Computed values

At the r2SCAN+rVV10 level, CsAsH₂ (space group P4/mbm) shows a crystal density of 3.81 g cm⁻³, a decomposition energy (negative if stable) of -21 meV/atom and a cohesive energy of 2.47 eV/atom. According to DFT (r2SCAN), Y₃GaN (space group Pm-3m) has a crystal density of 5.48 g cm⁻³, a decomposition energy (negative if stable) of -15 meV/atom, a cohesive energy of 5.12 eV/atom and a DOS(E_F) of 0.37 per eV per atom. At the phonons alone in r2SCAN, at 300 K level, Li2BeSi (space group P63/mmc) shows a r2SCAN electron mean free path at 300 K of 21.5 nm. According to DFT (r2SCAN), Li₂TiTe₃ (space group C2/m) (gap: HSE06, wavelength: 589, thickness: 500) has a calculated Kane energy parameter of the lowest vertical band-to-band transition of 0.65 eV. At the r2SCAN+rVV10 level, TlPbTe₂Cl₂ (space group Cmcm) shows a crystal density of 6.75 g cm⁻³, a decomposition energy (negative if stable) of 65 meV/atom, a cohesive energy of 2.97 eV/atom and a DOS(E_F) of 0.16 per eV per atom. According to DFT (r2SCAN), K₂HfAs₂O₆ (space group R-3m) has a total magnetic moment per atom of 0.00 Bohr magnetons per atom. At the a calculation of effective masses (r2SCAN on HSE06's structure, without spin-orbit coupling) level, RaSrHfSnO6 (space group Pmmm) shows an average hole effective mass of 2.05 m₀, an electron DOS mass of 0.36 m₀, an effective electron mass m_n* in the direction of lowest mass of 0.31 m₀, a heaviest principal electron mass of 0.48 m₀, an energy separation to the next conduction band at the CBM of 1.12 eV and a density of states effective mass of holes m_dh of 5.14 m₀. At the a learned potential, quasi-harmonic to first order, on a structure that the potential relaxed and DFT didn't level, NiIn (space group Pm-3m) shows an average linear thermal expansion coefficient at 300 K (machine-learning potential) of 16.3 10⁻⁶/K, a mean linear thermal expansion coefficient from 300 to 1000 K predicted by a machine-learning potential of 16.7 10⁻⁶/K, a thermodynamic Grüneisen parameter at 300 K computed with a machine-learned interatomic potential of 2.41, a thermal pressure coefficient αK_T at 300 K (MLIP) of 6.38 MPa/K, a MLIP-predicted coefficient of thermal expansion α_a at 300 K of 16.3 10⁻⁶/K and an α_b (300 K, MLIP) of 16.3 10⁻⁶/K.